Simulation summary

1. one F atom on free-standing graphene with a single C vacancy whose 3 rim atoms are replaced by N: HSE06-D3(BJ) on r2SCAN+rVV10 geometries (remark: r2SCAN+rVV10 missed the one such barrier measured; partly strain, at r2SCAN+rVV10's lattice constant) ETS for permeation (relative to the free atom) 1.57 eV, energy relative to ½ F2 at the transition state for passing through 2.32 eV, energy at the highest point of the path through the sheet, relative to an adatom on the pristine sheet 2.81 eV
2. one Br atom on free-standing graphene with a four-atom hole (one C and its three neighbours): r2SCAN+rVV10 (remark: not checked against measurements; roughly relaxed, and needn't be a minimum or a saddle) total energy referenced to the isolated atom, held at the widest channel's constriction 2.06 eV